Computed values

* otherwise uncovered germanium (001) surface with 2×1 periodicity, reaction F* + H* → HF(g) (recombinative desorption) at the two atoms of one dimer (Ge-F and Sn-H), in-plane supercell area 2.56 nm²: r2SCAN+rVV10 F-H distance at the transition state (a bond that the reaction forms) 1.32 Å, Sn-H distance at the transition state (a bond that the reaction breaks) 1.93 Å, Ge-F distance at the transition state (a bond that the reaction breaks) 1.97 Å, lower bound on the transition state's imaginary frequency 1112 cm-1
* pristine β-Mo2N(001), etch step HF(g) → F (on 1 Mo) + H (on 1 N) (HF splitting its H-F bond, starting over Mo and N), 1.44 nm² slab cell: r2SCAN+rVV10 (remark: its electronic state is in doubt; r2SCAN+rVV10's magnetism here may be an artefact; the surface is metastable, as it has a lower form) F-H distance at the transition state (a bond that the reaction breaks) 1.12 Å, lower bound on the transition state's imaginary frequency 729 cm-1